Sc3InGa2N6 (space group Cm)
functional: DFT (PBEsol)
hole eff. mass (directional harmonic avg.): 0.659 m0

Al₄TeSeS₂ (space group P3m1)
functional: rVV10
hole eff. mass (directional harmonic avg.): 0.313 m0

WMoS2Te2 (space group Cm), -0.75% biaxial strain in the (100) plane
functional: r²SCAN+D3(BJ)
hole eff. mass (directional harmonic avg.): 1.534 m0
strain energy Es: 1.600 meV atom⁻¹
average in-plane stress (tensile positive): -1.463 GPa

AsI₃ (space group R3̄), uniaxial strain ε = +0.8% along [11̄00]
functional: PBEsol+D3(BJ)
remark: doubtful
hole eff. mass (directional harmonic avg.): 1.230 m0

HfSiC₂ (space group P6₃mc)
functional: DFT (PBE)
hole eff. mass (directional harmonic avg.): 0.385 m0

GeSi₅N₈ (space group Pm), -2% (001) biaxial strain
functional: DFT (PBEsol)
hole eff. mass (directional harmonic avg.): 1.224 m0
average in-plane stress (tensile positive): -9.222 GPa

KYHf₂O₆ (space group I4̄2m)
functional: PBE+U
hole eff. mass (directional harmonic avg.): 1.237 m0

m-HfO₂, under an applied pressure of 9 GPa
functional: DFT (PBE)
remark: doubtful
hole eff. mass (directional harmonic avg.): 1.399 m0

W3MoSe8 (space group Imm2)
functional: GFN1-xTB (tight binding)
hole eff. mass (directional harmonic avg.): 1.248 m0

Zr3TiSe8 (space group Pmm2)
functional: DFT-LDA
hole eff. mass (directional harmonic avg.): 0.254 m0

In₃GaAl₂N₆ (space group Cm), +2% biaxial strain in (100), no Poisson relaxation
functional: PBE+D3
hole eff. mass (directional harmonic avg.): 0.310 m0

PbTiO₂Te (space group P4mm)
functional: DFT (PBEsol)
hole eff. mass (directional harmonic avg.): 0.480 m0
G_Hill: 35.67 GPa
Young's modulus (Voigt–Reuss–Hill average): 95.17 GPa
elastic modulus C11: 188.8 GPa
elastic modulus C12: 70.33 GPa